{"formula": "F1 O1 V1", "sg": "P2_1/c", "xc": "DFT (PBEsol)", "electronic density of states near the Fermi level (within about 0.4 eV) [states/eV per atom]": 0.361, "spin polarization near the Fermi level [%]": 99.56, "largest local magnetic moment (spin contribution) [Bohr magnetons]": 1.907}
{"formula": "Nb1 O4 W1", "sg": "P-6m2", "xc": "PBE+D3(BJ)", "ρ_calc [g cm⁻³]": 7.924, "⟨dNN⟩ [angstrom]": 2.058, "unit-cell edge length a [angstrom]": 2.892, "lattice parameter c [angstrom]": 9.857, "mean distance between the niobium site and the 6 closest atoms [angstrom]": 2.054}
{"formula": "Ir1 Ni1", "sg": "Cmmm", "xc": "SevenNet-l3i5 (machine-learned potential)", "remark": "without LO-TO splitting", "top zone-centre optical mode [cm-1]": 244}
{"formula": "Hf1 O7 Sr3 Ti1", "sg": "I4mm", "xc": "optB88-vdW", "calculated Eg [eV]": 1.88}